{"compound": "H2O2 + Si(OH)3(SbH2) → H2O + Si(OH)3(OSbH2) (in water)", "system": "undissociated species, c = 1 mol/L, pure H2O as implicit solvent only", "method": "ωB97M-V/SMD//B3LYP-D4", "remark": "checked against only a few measurements", "Gibbs energy of reaction at 25 °C [kJ/mol]": -435.1, "electronic energy of reaction [kJ/mol]": -450.1}
{"compound": "C diffusion along the coincidence interface of Ru(0001) with Ta-terminated WC-type TaN(0001)", "system": "coincidence-site match of 16:13 surface cells, θ = 13.9°, TaN strain 2.2%, 2.2%", "method": "DFT-PBEsol", "remark": "the same calculation in r2SCAN missed its lab check; an idealized interface", "energy of the interstitial C above the most stable state of C there [eV]": 0.00}